DFT results

Calculations on SiH2Cl2* dissociation into SiH2Cl* and Cl* on the Si-terminated (112) surface of tetragonal WSi2 with 18.5 preadsorbed W atoms per nm² (1.24 nm² cell) with harmonic transition-state theory on optB88-vdW//rev-vdW-DF2 (remark: the same calculation in rev-vdW-DF2 missed its lab check on clean surfaces' barriers; the layer is metastable; only an estimate, as no saddle converged; further bonds break past the saddle) yield a log10 of the reaction probability per gas-surface collision at 300 °C of 0.0.
Calculations on the reaction Ir(EtCp)(chd)* → Ir(chd)* + (EtCp)* on Ir(111) precovered with 7.4 O per nm² (1.61 nm² cell, chd: 1,3-cyclohexadiene) with harmonic transition-state theory on r2SCAN+rVV10//rev-vdW-DF2 (remark: the same calculation in rev-vdW-DF2 missed its lab check on clean surfaces' barriers; any barrier to entering the layer is left out; only an estimate, as no saddle converged; may be too fast, as any rise to the separated fragments isn't counted) yield a log10 of the reactive sticking coefficient at 300 °C, neglecting site blocking by the layer of -0.1.
Calculations on the reaction N2H4* → 2 NH2* on Ru(0001) precovered with 3.1 Me-amd per nm² (1.59 nm² cell, Me-amd: N,N'-dimethylacetamidinate) with harmonic transition-state theory on RPBE//rev-vdW-DF2 (remark: any barrier to entering the layer is left out) yield a log10 of the reactive sticking coefficient at 300 °C, neglecting site blocking by the layer of -15.5.
Calculations on MoO2Br2(ads) → MoOBr2(ads) + O(ads) on Mo(110) at a B precoverage of 23.2 nm⁻² (1.12 nm² cell) with harmonic transition-state theory on optB88-vdW//rev-vdW-DF2 (remark: the same calculation in rev-vdW-DF2 missed its lab check on clean surfaces' barriers; may be too fast, as any rise to the separated fragments isn't counted) yield a log10 of the reaction probability per gas-surface collision at 300 °C of 0.0.